1,3-dimethylimidazol-2-ylidene adsorbed on bare TiN(100), coverage 0.86 per nm², intact by vdW-DF2 => shortest bond from adsorbate C to surface Ti 2.40 Å